Calculated properties

Calculations on SnZnSe2 (R3m) with HSE yield a CBM effective mass of 0.15 m_e. With r²SCAN+D3(BJ), we obtain for trigonal Sn$_{2}$ZrS$_{5}$Se (P3m1) a CBM effective mass of 0.58 m_e. Calculations on trigonal Cd$_{3}$MgSTe$_{3}$ (P3m1) with HSE yield a CBM effective mass of 0.14 m_e. Calculations on orthorhombic CaSr$_{3}$K$_{2}$Rb$_{2}$P$_{4}$ (Fmm2) with optB88-vdW yield a CBM effective mass of 0.26 m_e. Calculations on monoclinic CaSrBaB$_{2}$O$_{6}$ (Cm) with DFT-LDA yield a CBM effective mass of 0.58 m_e. Calculations on rhombohedral InCsO$_{2}$ (R$\bar{3}$m) with r²SCAN yield a CBM effective mass of 0.31 m_e. Calculations on monoclinic Ba$_{4}$SiGeTe$_{4}$Se$_{4}$ (Pm) with r²SCAN yield a CBM effective mass of 0.51 m_e. With HSE, we obtain for Zn8Se3Te5 (P3m1) a CBM effective mass of 0.15 m_e. With r²SCAN+rVV10, we obtain for PbSc2GeO6 (R3) a CBM effective mass of 0.79 m_e. Calculations on trigonal AsSeCl (P3m1) with HSE06+D3(BJ) yield a CBM effective mass of 0.27 m_e. Calculations on monoclinic Zn$_{2}$Be$_{2}$Te$_{3}$Se (Pm) with r²SCAN+D3(BJ)-ATM yield a CBM effective mass of 0.36 m_e. With MS0, we obtain for rhombohedral Zn$_{2}$HgS$_{3}$ (R3m) a CBM effective mass of 0.14 m_e. Calculations on tetragonal Ca$_{2}$LiNSe (P4/mmm) with LAK yield a CBM effective mass of 0.39 m_e. With r²SCAN, we obtain for cubic ZrZn$_{6}$O$_{8}$ (Fm$\bar{3}$m) a CBM effective mass of 0.24 m_e. With BEEF-vdW, we obtain for orthorhombic Ag$_{2}$SiSeTe$_{2}$ (Cmc2$_{1}$) a CBM effective mass of 0.10 m_e. With AM05, we obtain for tetragonal YbRb$_{2}$Cl$_{4}$ (I4/mmm) a CBM effective mass of 0.43 m_e. Calculations on monoclinic Ba$_{4}$P$_{2}$IBr (P2/m) with mTASK (remark: doubtful) yield a CBM effective mass of 0.54 m_e. Calculations on monoclinic SrBa$_{5}$O$_{2}$S$_{4}$ (C2/m) with GGA-PBEsol (remark: doubtful) yield a CBM effective mass of 0.46 m_e. With r²SCAN+D3(BJ)-ATM, we obtain for tetragonal TaTlRb$_{2}$Se$_{4}$ (I$\bar{4}$2m) a CBM effective mass of 1.05 m_e. With rev-vdW-DF2, we obtain for trigonal IrTeBr (P3m1) a CBM effective mass of 0.85 m_e. With GGA-PBEsol, we obtain for KTl2TaSe4 (I-42m) a CBM effective mass of 1.04 m_e. Calculations on Ba2SmZrO6 (C2/m) with GGA-PBEsol (remark: doubtful: the gap is so narrow that the bands may be inverted) yield a CBM effective mass of 1.84 m_e. Calculations on tetragonal Na$_{3}$H$_{2}$At (I4/mmm) with WC yield a CBM effective mass of 0.45 m_e. Calculations on cubic CaSr$_{3}$SO$_{3}$ (Pm$\bar{3}$m) with GGA-PBEsol yield a CBM effective mass of 0.47 m_e.